{"compound": "Zr2V3Ni", "space_group": "R-3m, No. 166", "method": "r2SCAN", "volume [Å³ per atom]": 16}
{"compound": "Nb2MoO6", "space_group": "P2/c, No. 13", "method": "r2SCAN+U", "volume [Å³ per atom]": 12}
{"compound": "C30H26MnN4O4S2", "space_group": "P-1, No. 2", "method": "r2SCAN+rVV10", "volume [Å³ per atom]": 10}
{"compound": "Y3Rh2Pt", "space_group": "P4/mmm", "method": "r2SCAN", "volume [Å³ per atom]": 20}
{"compound": "LiMnC", "space_group": "Fddd", "method": "r2SCAN", "volume [Å³ per atom]": 10}
{"compound": "Mg16TaAl12", "space_group": "R3m, No. 160", "method": "r2SCAN", "volume [Å³ per atom]": 19}
{"compound": "YMoN3", "space_group": "Cmcm, No. 63", "method": "r2SCAN", "volume [Å³ per atom]": 14}
{"compound": "Ac2Mg6Si3", "space_group": "P-62m, No. 189", "method": "r2SCAN", "volume [Å³ per atom]": 24}
{"compound": "CaAg2PuCl8", "space_group": "P2/m, No. 10", "method": "r2SCAN+rVV10", "volume [Å³ per atom]": 26}
{"compound": "Tm3Al2", "space_group": "P4_2/mnm, No. 136", "method": "r2SCAN", "volume [Å³ per atom]": 24}
{"compound": "Zn4Si2O7(OH)2", "space_group": "Cm, No. 8", "method": "r2SCAN", "volume [Å³ per atom]": 13}
{"compound": "SrMn3P2", "space_group": "C2/m, No. 12", "method": "r2SCAN", "volume [Å³ per atom]": 18}
{"compound": "CsTaI6", "space_group": "C2/c, No. 15", "method": "r2SCAN+rVV10", "volume [Å³ per atom]": 40}
{"compound": "Sr3Sb5", "space_group": "P-1, No. 2", "method": "r2SCAN+rVV10", "volume [Å³ per atom]": 33}
{"compound": "LiZrO(PO4)", "space_group": "C2/c, No. 15", "method": "r2SCAN", "volume [Å³ per atom]": 13}
{"compound": "Ir2Ga5", "space_group": "C2/c, No. 15", "method": "r2SCAN", "volume [Å³ per atom]": 16}